PBEsol run on In5AlN6 [R3, rhombohedral], neutral Cu interstitial, 24-atom cell finished: max. displacement of host atoms = 0.228 Å
rev-vdW-DF2 run on W3MoSe7Te [P3m1], neutral Te interstitial, 36-atom cell (remark: doubtful: the cells may differ in a second way, such as a distortion that only some of them made, so their differences needn't come from the stated change) finished: max. displacement of host atoms = 1.866 Å
PBEsol run on wurtzite aluminum arsenide [P63mc, hexagonal], neutral H interstitial, 36-atom cell finished: max. displacement of host atoms = 0.455 Å
PBEsol run on HfN [I4/mmm], neutral H interstitial, under -1% of biaxial strain in the (001) plane, 32-atom cell finished: max. displacement of host atoms = 0.124 Å
PBE run on InAlN2 [P3m1, trigonal], neutral Li interstitial, under +1.5% of biaxial strain in the (0001) plane (on the ordered crystal's own axes), 36-atom cell finished: max. displacement of host atoms = 0.103 Å
PBEsol run on magnesium germanium nitride (MgGeN2) [P3m1, trigonal], neutral O interstitial, under +1.6% of biaxial strain in the (0001) plane (on the ordered crystal's own axes), 36-atom cell finished: max. displacement of host atoms = 0.603 Å
r2SCAN run on beta-molybdenum diboride, neutral H interstitial, 24-atom cell finished: max. displacement of host atoms = 0.073 Å
PBEsol run on ZrTiN2 [R-3m, rhombohedral], neutral B interstitial, 32-atom cell finished: max. displacement of host atoms = 1.345 Å
r2SCAN run on thorium titanate (ThTi2O6) [C2/c, monoclinic], neutral Th self-interstitial, 36-atom cell finished: max. displacement of host atoms = 0.507 Å
PBE run on ZrSi5N8 [I-4], neutral N interstitial, 28-atom cell finished: max. displacement of host atoms = 0.862 Å
PBEsol run on ZrTi3Mo4Si8 [C2, monoclinic], neutral Zr-on-Ti antisite defect (site 1 of 2), 32-atom cell finished: max. displacement of host atoms = 0.095 Å
PBE run on wurtzite GaN [P63mc], neutral H interstitial, 36-atom cell finished: max. displacement of host atoms = 0.544 Å
PBE run on ZrNb3C4 [R-3m, rhombohedral], neutral B interstitial, 32-atom cell finished: max. displacement of host atoms = 0.462 Å
PBEsol run on Cd6S3Se2Te [Cm, monoclinic], neutral Te self-interstitial, 36-atom cell finished: max. displacement of host atoms = 1.618 Å
PBE run on 2H-zinc selenide, neutral Cu interstitial, 36-atom cell finished: max. displacement of host atoms = 0.121 Å
PBEsol run on HZO (HfZrO4) [Cmmm, orthorhombic], neutral O self-interstitial, 24-atom cell finished: max. displacement of host atoms = 0.711 Å
PBEsol run on InGaAlN3 [P3m1, trigonal], neutral Al self-interstitial, 36-atom cell finished: max. displacement of host atoms = 1.800 Å
r2SCAN run on GaBSb2 [P-4m2], neutral Sb interstitial, 32-atom cell finished: max. displacement of host atoms = 1.464 Å
PBEsol run on germanium (Ge), neutral Ge self-interstitial, 32-atom cell finished: max. displacement of host atoms = 0.151 Å
PBE+D3(BJ) run on Hf4ZrSe9Te [P3m1, trigonal], neutral Cu interstitial, 45-atom cell finished: max. displacement of host atoms = 0.085 Å
PBE run on cubic zinc sulfide, neutral H interstitial, 32-atom cell finished: max. displacement of host atoms = 0.567 Å
r2SCAN run on TaW2 [Fmmm, orthorhombic], neutral H interstitial, 36-atom cell finished: max. displacement of host atoms = 0.056 Å
PBE run on Ga2BAs3 [Cm, monoclinic], neutral As vacancy defect (next to 1 B), 30-atom cell finished: max. displacement of host atoms = 0.589 Å
PBE+D3(BJ) run on Pb2SnI6 [P-3m1, trigonal], neutral Cu interstitial, 36-atom cell finished: max. displacement of host atoms = 0.151 Å
r²SCAN+D3(BJ) run on Mg3ICl5 [P31m, trigonal], neutral Cu interstitial, 27-atom cell finished: max. displacement of host atoms = 0.422 Å
PBE run on A15 Mo3Al [Pm-3n, cubic], neutral H interstitial, 32-atom cell finished: max. displacement of host atoms = 0.055 Å
rev-vdW-DF2 run on magnesium indium selenide (MgIn2Se4) [R-3m, rhombohedral], neutral In self-interstitial, 28-atom cell finished: max. displacement of host atoms = 0.172 Å
PBE run on hcp Ag [P63/mmc], neutral Ag interstitial, under -0.75% of biaxial strain in the (0001) plane, 36-atom cell finished: max. displacement of host atoms = 0.938 Å
PBE+D3(BJ) run on NbWSe4 [Pmmn], neutral Li interstitial, 24-atom cell finished: max. displacement of host atoms = 0.095 Å
PBE run on GeSiO4 [Cmmm, orthorhombic], neutral O self-interstitial, 24-atom cell finished: max. displacement of host atoms = 0.691 Å
r2SCAN run on theta-TaN [P-6m2], neutral H interstitial, 36-atom cell finished: max. displacement of host atoms = 0.065 Å
r2SCAN run on Si2GeSn [P3m1, trigonal], neutral H interstitial, 32-atom cell finished: max. displacement of host atoms = 0.741 Å